First-principles data

monoclinic bismuth telluride (space group C2/m), self-trapped hole (STH) by r2SCAN+rVV10 (remark: no self-trapped carrier was found) => E_ST 0.00 eV
orthorhombic Mg2(SeO3)F2 (space group Pnma), self-trapped hole (STH) by r2SCAN => E_ST 0.90 eV, level position above the VBM 2.20 eV, distortion energy E_dist 1.30 eV, activation energy for hopping 0.34 eV
AgIr(SO4)2 (space group C2/m), self-trapped hole by r2SCAN => E_ST 0.31 eV, level position above the VBM 0.87 eV, distortion energy E_dist 0.56 eV, activation energy for hopping 0.08 eV
arsenopyrite-type RuSbS, small electron polaron by r2SCAN (remark: no self-trapped carrier was found) => E_ST 0.00 eV
Cu2CdSiS4 (space group Pmn21), self-trapped hole by r2SCAN (remark: no self-trapped carrier was found) => E_ST 0.00 eV
orthorhombic Mg5(BO3)3F (space group Pnma), small electron polaron by r2SCAN => E_ST 0.73 eV, level position below the CBM 3.52 eV, distortion energy E_dist 2.79 eV, activation energy for hopping 0.73 eV
Ca4GeN4 (space group P21/c), self-trapped electron by r2SCAN (remark: no self-trapped carrier was found) => E_ST 0.00 eV
hexagonal Tb3CuSiSe7 (space group P6_3), self-trapped hole (STH) by r2SCAN (remark: no self-trapped carrier was found) => E_ST 0.00 eV
Cu2ZnSiS4 (space group Pc), self-trapped electron by r2SCAN (remark: no self-trapped carrier was found) => E_ST 0.00 eV
monoclinic tantalum pentoxide (space group Cm), self-trapped hole (STH) by r2SCAN => E_ST 0.72 eV, level position above the VBM 1.91 eV, distortion energy E_dist 1.19 eV
monoclinic ZnGeAsP (space group Cc), self-trapped hole (STH) by r2SCAN (remark: no self-trapped carrier was found) => E_ST 0.00 eV
tetragonal MgHgSn2P4 (space group I-4), small electron polaron by r2SCAN+rVV10 (remark: no self-trapped carrier was found) => E_ST 0.00 eV
cubic BaZn3Sn4O12 (space group Im-3), self-trapped hole (STH) by r2SCAN => E_ST 0.60 eV, level position above the VBM 1.34 eV, distortion energy E_dist 0.74 eV, activation energy for hopping 0.22 eV
tetragonal Cu2AlBS4 (space group I-4), self-trapped hole (STH) by r2SCAN (remark: no self-trapped carrier was found) => E_ST 0.00 eV
PtN2 (space group Pa-3), self-trapped hole by r2SCAN (remark: no self-trapped carrier was found) => E_ST 0.00 eV
triclinic C13H8AgF3N2O3S2 (space group P-1), self-trapped hole (STH) by r2SCAN+rVV10 => E_ST 0.36 eV, level position above the VBM 0.83 eV, distortion energy E_dist 0.47 eV, activation energy for hopping 0.20 eV